First-principles data

Formula; Space group; Case; Method; Result
Mg5TiSn2; C222; on the lattice of Mg5TiAl2; SOGGA; "average DOS within approximately ±0.2 eV of the Fermi level 0.577 states/eV per atom; electron spin polarization in an energy window around EF 2.16 %; maximum spin magnetic moment on a single atom 0.698 μB"
Sc2Ru3Ir; R-3m, No. 166; with the lattice vectors of Sc2Fe3Ir; DFT (LDA); average DOS within approximately ±0.2 eV of the Fermi level 0.743 states/eV per atom
NbWAl; Fmm2, No. 42; -; DFT-r2SCAN; average DOS within approximately ±0.2 eV of the Fermi level 0.413 states/eV per atom
Cd4SnSe5; I4/mmm, No. 139; -; WC+SOC; average DOS within approximately ±0.2 eV of the Fermi level 0.192 states/eV per atom
ZrAgPdAl; F-43m, No. 216; -; DFT-HSE06; "average DOS within approximately ±0.2 eV of the Fermi level 0.305 states/eV per atom; Fermi-surface average of vF 5.878 10⁵ m/s"
In2Al2NSb3; R3m, No. 160; -; GAM; average DOS within approximately ±0.2 eV of the Fermi level 0.174 states/eV per atom
TiNb3C4; Pm-3m, No. 221; -; rSCAN; average DOS within approximately ±0.2 eV of the Fermi level 0.324 states/eV per atom
Ta2Nb2Pt; Cm; +1.2% uniaxial strain along [010]; DFT-HSE06; "average DOS within approximately ±0.2 eV of the Fermi level 0.619 states/eV per atom; strain energy per atom 1.177 meV/atom; longitudinal stress in uniaxial tension (+) or compression (−) 2.076 GPa"